1. Si(100)-(2×1), with one OH and one H on each dimer, and every OH on the same side of the row, C atom (bonded to 3 H and Al) of intact adsorbed AlMeCl2, coverage 0.85 per nm²: r²SCAN ΔSCF on r²SCAN+rVV10 geometries (remark: not checked against measurements; the surface is metastable, as it has a lower form) core-level C 1s binding-energy shift (relative to C bonded to 3 H and Al in gaseous AlMeCl2) -2.14 eV, initial-state part of the C 1s shift (relative to C bonded to 3 H and Al in gaseous AlMeCl2) -1.10 eV, final-state (screening) part of the C 1s shift (relative to C bonded to 3 H and Al in gaseous AlMeCl2) -1.04 eV
2. zinc-blende ZnS(110) with H₂S at 1:1 to the top-layer Zn, one third of it dissociated into SH and H, etch step *Zn + *SH + HCl(g) → *Zn-Cl + H2S(g) (HCl turning SH into H2S), 1.22 nm² slab cell: RPBE//r²SCAN+rVV10 (remark: not checked against measurements; the product is barely a minimum; the reference surface relaxed to a lower form) reaction energy from the separated reactants to the adsorbed products, before desorption 0.53 eV
3. Zn₂SnO₄ (P₄₁₂₂) with 12.5% Ta substitution for Sn (1.5×10²¹ cm⁻³), periodically repeated neutral dopants, lattice constants fixed at the undoped r2SCAN values, no SOC: HSE06 on r²SCAN geometries (remark: this method missed its lab check) EF − EV 4.575 eV, doping-induced increase in optical bandgap 1.348 eV, electron conductivity effective mass 0.479 m_e, bare plasma energy 2.11 eV
4. TS of H₃O⁺-assisted aqueous acid hydrolysis of the In–N bond in the In(OH)F(H₂O)–NHIn(OH)₂(H₂O) cluster model of InN, 3 further explicit waters, etchant at 1 mol/L, hydrolysis; at this point: In-N breaks and H transfer: ωB97M-V/SMD//B3LYP-D4 In(central)–N(leaving) Wiberg index 0.11, IAO charge on the central In atom 1.66 e, intrinsic atomic orbital (IAO) charge of the departing nitrogen -1.01 e
5. ordered Hf₀.₅Zr₀.₅O₂ in Pc, #7, complex of substitutional Sr on the Hf site and substitutional Ti on the Hf site, polar orthorhombic phase, Hf and Zr in alternate (001) planes, charge -1, spin 1/2, about C1 symmetry, nucleus: Zr with 7 O at 2.02 to 2.30 Å, 3.97 Å from the atom with the most spin: r²SCAN on HSE06 geometries (remark: this charge is never the stable one; the isotropic part lacks core polarization; in a test radical the isotropic part was over 25% off the all-electron value) ⁹¹Zr anisotropic hyperfine coupling constant b (A∥ = a + 2b) -5.61 MHz
6. monoclinic hafnium dioxide, complex of substitutional Mg on the Hf site and the H interstitial, μ_tot(q = -2) = 1 μB, μ_tot(q = -3) = 0 μB, q = -2 in a metastable atomic configuration: r²SCAN (remark: one charge is never the lowest (negative U); the pair isn't bound at some charges; one vibration describes it poorly; from an extrapolated curve; such values missed their lab check) Huang–Rhys factor for lattice relaxation after the charge-state change -2 → -3, evaluated in charge state -3 61
7. zinc(II) oxide (ZnO), substitutional vanadium on the Zn site, net magnetization 0 μB (q = +3), 1 μB (q = +2): HISS (remark: such values missed their lab check) vertical emission energy for radiative electron capture at charge state +3 1.43 eV, vertical optical ionization energy, hole to the valence band, initial charge state +3 2.03 eV
8. 4H-SiC(0001), with one OH on each top Si atom, ordered monolayer of the aminosilane C15H36N2Si (O-H* + R-SiMe2(NMe2) → O-SiMe2R* + HNMe2, R = 11-aminoundecyl), 3.05 molecules per nm², 1 per cell: r²SCAN+rVV10 on rev-vdW-DF2 geometries (remark: not checked against measurements; on the hexagonally stacked one of this polytype's two terraces) SAM formation energy per molecule vs the unfunctionalized surface and gas-phase precursor (negative if exothermic) -1.02 eV
9. AlN:Ca,Zr (8.33 and 8.33 cat%, respectively), layered hexagonal structure with the layers fixed flat, εxx = εyy = +2% referred to the wurtzite phase's (0001) plane, one SQS realization, Al₄₀Ca₄Zr₄N₄₈: r²SCAN+rVV10 volume per cation 20.62 Å3, ratio of lattice constants c/a 1.361, half the trace of the in-plane stress tensor (tensile positive) -15.3 GPa
10. OH- and H-passivated Ge(100)-2×1 (one of each per dimer, OH lining one side of the row and H the other), C atom (in C2H5Zn; bonded to 3 H and C) of reacted ZnEt2 (split into C2H6OZn (with OH from the slab, on O) and C2H5 (on Ge)), adsorbed at an areal density of 0.78/nm²: PBEsol ΔSCF on r²SCAN+rVV10 geometries (remark: not checked against measurements; other products may be lower) C 1s core-level shift (CLS) relative to C bonded to 3 H and C in gas-phase ZnEt2 -1.34 eV
11. aqueous In–As oxidation reaction between H₂O₂ and the In(OH)₂(H₂O)–AsH₂ molecular cluster model of InAs, microsolvated by 4 additional H2O, c(etchant) = 1 mol/L, oxidation in multiple steps: PBE0-D3(BJ)/SMD//B3LYP-D4 (remark: this method missed its lab check; B3LYP-D4 and ωB97M-V disagree, so the saddle may be misplaced; the metal has fewer neighbors than in many solids, so may react far more easily than its film; the metal may hold too few waters; ωB97M-V's barriers on metals are below measured ones) effective activation Gibbs energy at 25 °C (maximum rise above the lowest preceding minimum, reactants included) 103.5 kJ/mol, log₁₀(k_TST/s⁻¹) per bond (25 °C, [etchant] = 1 M) -5.3
12. zinc-blende GaAs in F-43m, Sn on Ga's site next to a vacancy of Ga, charge -1, spin 1/2, about C1 symmetry, nucleus: As with 3 Ga at 2.42 to 2.45 Å, 3.66 Å from the atom with the most spin: PBEsol on HSE06 geometries (remark: probably depends on the cell's size; sensitive to the k-mesh) quadrupole coupling constant e²qQ/h of ⁷⁵As -44.8 MHz, local spin population from Voronoi analysis 0.043 electrons
13. an O vacancy holding one H in amorphous In-Ga-Sn oxide (In:Ga:Sn = 4:1:1), Fermi level at the conduction band minimum, against ½O2 and ½H2: HSE06 (relaxed in HSE06) (remark: a learned potential made the glass; not checked against measurements; some of its traps are shallow in r2SCAN, and may ionise in a larger cell; at some sites another trap is over 1 eV lower) SD of E_form over sites (charge state -1) 0.56 eV
14. bare (10-10) β-Si₃N₄, O atom (in C5H7O2; bonded to C, and to Si of the surface; one of 2 alike) of reacted acetylacetone (enol) (split into C5H7O2 (on Si) and H (on N)), adsorbed at an areal density of 0.76/nm²: HSE06 ΔSCF on r²SCAN+rVV10 geometries (remark: its lab check passed, but had no case like this; other products may be lower; less sure, as electrons probably drifted into a level that the hole pulls down) EB(O 1s) (adsorbate-free surface E_vac = 0, calibrated to one experimental line) 539.13 eV
15. monoclinic ZrO2 in P21/c, Ti on Zr's site next to Y on Zr's site, charge -1, atom: Y with 7 O at 2.17 to 2.36 Å, part of the defect: r²SCAN ΔSCF (remark: such values missed their lab check, which had only other elements) Y 3d XPS chemical shift vs. Y on the Zr site (q = -1) 0.20 eV, initial-state term of ΔEB(Y 3d) (reference: Y on the Zr site, defect charge -1) 0.21 eV, core-hole screening contribution to the Y 3d binding-energy shift with respect to substitutional Y_Zr with charge -1 -0.01 eV
16. GaAlAs₂:Si (P-4m2, 6.25% of As sites, [Si] = 1.4×10²¹ cm⁻³), ordered-alloy model without spin-orbit coupling, periodic arrangement of neutral dopant atoms, undoped bulk r2SCAN cell dimensions: HSE06 on r²SCAN geometries (remark: this method missed its lab check) m*_opt along c (rigid-band model of the undoped host at the same hole density) 0.493 m_e, optical mass for E ⊥ c in the rigid-band model of the undoped crystal at matched hole density 0.495 m_e